We ran LAK on r2SCAN geometries on a Ga atom (neighbours O at 1.87, 1.93, 1.94, 1.95 and 1.96 Å; nearest metal Ga at 2.87 Å; 2.9 Å from the defect) at interstitial H (charge 0; as unbonded H; nearest metals Ga at 2.6 Å, Ga at 2.9 Å, Ga at 2.9 Å, Ga at 2.9 Å and Ga at 3.0 Å) in amorphous form of Ga2O3 (remark: a learned potential made the glass; the structure isn't a minimum in HSE06; the isotropic part lacks core polarization; this form is never the stable one in HSE06) and found that its isotropic ⁶⁹Ga hyperfine coupling is -14.7 MHz, its principal ⁶⁹Ga hyperfine value (smallest in size) is -14.1 MHz, its principal ⁶⁹Ga hyperfine value (middle in size) is -14.8 MHz and its principal ⁶⁹Ga hyperfine value (largest in size) is -15.2 MHz.